Computed values

YMgBi$_{2}$ (space group No. 129); r²SCAN+rVV10; plasma frequency 4.03 eV; rms Fermi velocity 8.02 ×10⁵ m/s; resistivity times mean free path 27.3 ×10⁻¹⁶ Ω m²; lowest plasma frequency 1.98 eV; highest plasma frequency 4.73 eV; resistivity times mean free path along best axis 20.5 ×10⁻¹⁶ Ω m²
TiNb$_{3}$V$_{8}$ (space group No. 156); r2SCAN; absorption of a small sphere in water (400 to 700 nm) 9.8 μm²/μm³; absorption of a small sphere in water (700 to 1350 nm) 3.1 μm²/μm³
Li$_{2}$PuSbSe$_{4}$ (space group No. 10); r2SCAN; electron density of states mass 9.4 m_e; effective density of conduction states at 300 K 7.2e+20 per cm³; distance to the next conduction band of its spin 0.01 eV; hole mass 0.55 m_e; hole density of states mass 0.60 m_e; effective density of valence states at 300 K 1.2e+19 per cm³
CuAl (space group No. 123); r2SCAN; mean Bader charge (Cu) -1.46 e; mean Bader charge (Al) 1.46 e
CaPt$_{2}$Zn$_{3}$ (space group No. 191); r2SCAN; mean Bader charge (Ca) 1.42 e; mean Bader charge (Pt) -1.08 e; mean Bader charge (Zn) 0.25 e
Ba3Au3Zn2 (space group Cmcm); r2SCAN; interband ε2 (0.5 eV) 67; interband ε2 (0.75 eV) 46; interband ε2 (1 eV) 34; interband ε2 (1.25 eV) 22; interband ε2 (1.5 eV) 19; interband ε2 (2 eV) 12
RaCoO$_{3}$ (space group No. 194); r²SCAN+U; distance to the next valence band of its spin 0.25 eV
Na$_{5}$NpS$_{5}$ (space group No. 12); r2SCAN; mean Bader basin volume (Na) 9.8 Å³; mean Bader basin volume (Np) 18.4 Å³; mean Bader basin volume (S) 37.0 Å³